First-principles data

We ran HSE06 ΔSCF on a Si atom (bonded to 3 O at 1.63 to 1.66 Å and 1 Si at 2.42 Å; 1.4 Å from the defect's centre; 2.5 Å into the amorphous SiO2 from the interface) at an O vacancy (charge 0; 3.1 Å into the amorphous SiO2 from the interface) in a stack of SiO<sub>2</sub> layer on the (001) surface of silicon (remark: atoms' shifts narrowly missed their lab check; one small model of the interface; the frozen core made Si's shifts 12% too large in test molecules) and found that its Si 2p chemical shift relative to the same atom in the absence of the defect is -0.62 eV.